Computed values

SrHfZn6Ge3 (P-6), +1.6% biaxial strain in the (0001) plane
functional: GGA-PBEsol
density of states within about 0.4 eV of the Fermi energy: 0.277 states/eV per atom
energy relative to the unstrained structure: 4.188 meV/atom
average in-plane normal stress (+ tensile, − compressive): 2.393 GPa

Hf3Nb2O10 (I4/mmm), +2.4% biaxial strain in the (001) plane
functional: r2SCAN+rVV10
remark: doubtful: the average over energy may be far from the value at the Fermi level itself, and can even change the other way
density of states within about 0.4 eV of the Fermi energy: 0.511 states/eV per atom

Ge3Si5C4 (Pm), -1.6% biaxial strain in the (100) plane
functional: DFT-LDA
density of states within about 0.4 eV of the Fermi energy: 0.178 states/eV per atom

HfTi3Ge2Si6 (P2), -0.75% biaxial strain in the (001) plane
functional: GGA-PBE
density of states within about 0.4 eV of the Fermi energy: 0.362 states/eV per atom
energy relative to the unstrained structure: 1.819 meV/atom
average in-plane normal stress (+ tensile, − compressive): -2.295 GPa